DFT results

Crystal & System & Theory & Remark & Result \\
\hline
bare Mo(110) & tetrakis(dimethylamido)hafnium adsorbed on a full inhibitor layer of butanethiol (bound by BuSH → C4H9S* + ½ H2; 5.9 per nm²), 1.54 nm² cell, gas at 10 Pa & transition-state theory on rev-vdW-DF2//r²SCAN+rVV10 & not checked against measurements; with estimated vibrations & log10 θ$_{mol}$,eq (fractional, non-reactive) at 250 °C -10.9 \\
β-phase Si$_3$N$_4$(0001) covered by 6.0 OH and 6.0 NH per nm² & Mo(CO)6 adsorbed, 1.50 nm² supercell, gas pressure 10 Pa & transition-state theory on HSE06-D3(BJ)//r²SCAN+rVV10 & not checked against measurements; the slab has a lower form & log10 θ$_{mol}$,eq (fractional, non-reactive) at 250 °C -7.6 \\
bare Ru(0001) surface & bis(ethylcyclopentadienyl)ruthenium adsorbed on a full inhibitor layer of butylamine (bound by BuNH2 → C4H10N* + ½ H2; 2.5 per nm²), less one molecule per cell,, 1.57 nm² supercell, gas pressure 10 Pa & transition-state theory on rev-vdW-DF2//r²SCAN+rVV10 & not checked against measurements; with estimated vibrations & log10 θ$_{mol}$,eq (fractional, non-reactive) at 250 °C -0.8 \\
clean TiN (100) facet & MoF6 adsorbed on a full inhibitor layer of butanethiol (bound by BuSH → C4H9S* + ½ H2; 5.6 per nm²), less one molecule per cell,, 1.78 nm² supercell, gas pressure 10 Pa & transition-state theory on optB88-vdW//r²SCAN+rVV10 & not checked against measurements; it binds more strongly between the inhibitors; the adsorbed precursor is ionized, so this holds only at about one per cell; the reference layer relaxed to a lower form; with estimated vibrations & log10 θ$_{mol}$,eq (fractional, non-reactive) at 400 °C -3.9 \\
bare Cu(111) & MoCl5 adsorbed on a full inhibitor layer of ethanol (bound by EtOH → C2H5O* + ½ H2; 4.7 per nm²), less one molecule per cell,, 1.48 nm² cell, gas at 10 Pa & transition-state theory on r²SCAN+rVV10 & not checked against measurements; the inhibitors move aside, over an unknown barrier; with estimated vibrations & log10 θ$_{mol}$,eq (fractional, non-reactive) at 400 °C 0.0 \\
amorphous SiO$_2$ with 4.1 OH/nm² & bis(tert-butylimido)bis(dimethylamido)molybdenum adsorbed on a full inhibitor layer of trimethoxy(propyl)silane (bound by Si(nPr)(OMe)3 + H* → SiC5H13O2* + CH4O; 2.8 per nm²), 1.45 nm² supercell, gas pressure 10 Pa & transition-state theory on HSE06-D3(BJ)//r²SCAN+rVV10 & not checked against measurements; one patch of a glass that a learned potential made; the slab has a lower form; with estimated vibrations & log10 θ$_{mol}$,eq (fractional, non-reactive) at 250 °C -8.9 \\
amorphous HfO2 with 6.7 OH per nm² & dimethylbis(methylcyclopentadienyl)hafnium adsorbed on a full inhibitor layer of (dimethylamino)trimethylsilane (bound by SiMe3(NMe2) + H* → SiC3H9* + C2H7N; 2.5 per nm²), less one molecule per cell,, 1.19 nm² cell, gas at 10 Pa & transition-state theory on ωB97M-V//r²SCAN+rVV10 & not checked against measurements; one patch of a glass that a learned potential made; with estimated vibrations & log10 θ$_{mol}$,eq (fractional, non-reactive) at 250 °C -3.4 \\
bare W(110) surface & MoOF4 adsorbed on a full inhibitor layer of aniline (bound by aniline → C6H6N* + ½ H2; 2.0 per nm²), less one molecule per cell,, 1.48 nm² supercell, gas pressure 10 Pa & transition-state theory on rev-vdW-DF2//r²SCAN+rVV10 & not checked against measurements; with estimated vibrations & log10 θ$_{mol}$,eq (fractional, non-reactive) at 400 °C 0.0 \\